methylated a-SiO$_{2}$ (SiOCH model) with 2.8 Si-CH$_{3}$ and 1.4 OH per nm², WCl5 adsorbed, 1.45 nm² surface unit cell, gas-phase pressure of 10 Pa / transition-state theory on r²SCAN+rVV10 (remark: not checked against measurements; one patch of a glass that a learned potential made; the slab may have a lower form) / log10 θ$_{eq}$ of the intact molecule at 250 °C, neglecting reactions -5.7
reaction Ir(Me-amd)(CO)2* → Ir(CH3NC(CH3)NCH2)(CO)2* + H* on Ir(111), Me-amd: N,N'-dimethylacetamidinate / optB88-vdW//rev-vdW-DF2 (remark: the same calculation in rev-vdW-DF2 missed its lab check; the barrier may be too low, as DFT didn't follow the whole path) / activation energy (E$_{a}$) relative to the adsorbed reactant state 0.52 eV / TS energy vs. gas-phase reactant -2.84 eV
gas-phase reaction BeEt2 → BeHEt + C2H4 / ωB97M-V//PBE0-D3(BJ) (remark: not checked against measurements) / enthalpy of reaction at 298 K 124.2 kJ mol⁻¹ / Gibbs free energy of reaction at 298 K and 1 bar 82 kJ mol⁻¹ / Gibbs free energy of reaction at 500 K and 1 bar 52 kJ mol⁻¹ / Gibbs free energy of reaction at 700 K and 1 bar 22 kJ mol⁻¹
Cl on the Co site at the Σ11 (113)[1-10] symmetric tilt grain boundary of fluorite-structured CoSi$_{2}$, GB solute coverage = 1.07 atoms nm⁻² / r²SCAN + Landauer transport (remark: this method missed its lab check on pure metals' clean boundaries) / solute-induced increase in specific grain boundary resistance 0.24 fΩ m² / ASR (area-specific resistance) 2.21 fΩ m² / mean electron reflection probability 63.9 % / ballistic Landauer conductance per unit area 0.2893 ×10¹⁵ S/m²
the gas-phase reaction Al(CH3CH(CH2)CH3)F2 → Al(CH3)F2 + CH3CHCH2 / transition-state theory on r²SCAN-D4//PBE0-D3(BJ) with Lindemann falloff (remark: the same calculation in ωB97M-V missed its lab check on main-group rates) / log10 of the rate coefficient in s⁻¹ at 300 °C with N$_{2}$ as bath gas at 100 Pa 1.2
LaAuGe (P6$_{3}$mc, #186), structure optimized with r2SCAN / r²SCAN with spin–orbit coupling + Boltzmann transport with a constant mean free path (remark: not checked against measurements) / transverse ordinary magnetoresistance Δρ/ρ$_{0}$ (three-axis mean, B × mean free path = 100 T·nm) 1.2 % / transverse ordinary magnetoresistance Δρ/ρ$_{0}$ (three-axis mean, B × mean free path = 1000 T·nm) 79 % / orbital Δρ$_{∥}$/ρ$_{0}$ averaged over three axes at Bℓ = 100 T·nm 0.049 % / orbital Δρ$_{∥}$/ρ$_{0}$ averaged over three axes at Bℓ = 1000 T·nm 0.82 %
gas-phase reaction Al(Me-amd)(CH3)2 → Al(CH3NC(CH2)NCH3)(CH3) + CH4, Me-amd: N,N'-dimethylacetamidinate / PBE0-D3(BJ) (remark: not checked against measurements) / enthalpy of reaction at 298 K 139.2 kJ mol⁻¹ / reaction entropy ΔS at T = 298 K and p = 1 bar 119 J/(mol K)
Mo(110) (clean surface), reaction AlEt3 → AlEt2* + Et* (AlEt3 = triethylaluminium), slab cell with a surface area of 1.12 nm² / r²SCAN+rVV10 (remark: not checked against measurements) / reaction energy from the separated reactants to the adsorbed products -3.09 eV